DFT results

compound, case, functional, remark, result
non-crystalline Ga-Zn oxide of metal composition Ga:Zn = 1:5, "Zn atom (bonded to 4 O and 1 H; to 5 O without the defect; 1.80 Å from the defect) at interstitial H (charge -1; as H on metal; nearest metals Zn at 1.7 Å, Zn at 1.8 Å, Zn at 2.9 Å, Zn at 3.0 Å and Ga at 3.1 Å)", LAK on r²SCAN geometries, such values missed their lab check; a learned potential made the glass; usually not the lowest form at this charge, quadrupole coupling C_Q of ⁶⁷Zn -22.4 MHz
non-crystalline In-Zn oxide of metal composition In:Zn = 1:5, "Zn atom (neighbours O at 1.93, 1.98, 2.02 and 2.40 Å; nearest metal Zn at 2.98 Å; 2.41 Å from the defect) at interstitial H (charge +1; as a hydroxyl; nearest metals Zn at 2.3 Å, Zn at 2.4 Å, Zn at 2.5 Å, Zn at 2.6 Å and Zn at 3.1 Å)", DFT-r2SCAN, such values missed their lab check; a learned potential made the glass, quadrupole coupling C_Q of ⁶⁷Zn 31.7 MHz; field-gradient asymmetry η 0.65
non-crystalline In-Zn oxide of metal composition In:Zn = 1:2, "Zn atom (bonded to 4 O at 1.96 to 2.01 Å) (the lower in coupling of 2 such), defect-free, quenched sample 6", HSE06 on r²SCAN geometries, such values missed their lab check; a learned potential made the glass, quadrupole coupling C_Q of ⁶⁷Zn -10.8 MHz
non-crystalline Ga-Zn oxide of metal composition Ga:Zn = 1:2, "Zn atom (bonded to 4 O; 2.44 Å from the defect) at interstitial H (charge -1; as a hydroxyl; nearest metals Zn at 2.4 Å, Zn at 2.4 Å, Ga at 2.5 Å, Zn at 2.9 Å and Zn at 3.1 Å)", DFT-r2SCAN, "such values missed their lab check; a learned potential made the glass; metals trap two of the electrons, and in HSE06 such forms are almost never as stable as charge +1; includes a lasting rearrangement of the glass", quadrupole coupling C_Q of ⁶⁷Zn 38.1 MHz; field-gradient asymmetry η 0.02
amorphous InGaZnO_x (In/Ga/Zn molar ratio 2/1/3), "Zn atom (bonded to 5 O at 2.00 to 2.37 Å), defect-free, quenched sample 7", HSE06 on r²SCAN geometries, such values missed their lab check; a learned potential made the glass, quadrupole coupling C_Q of ⁶⁷Zn -16.7 MHz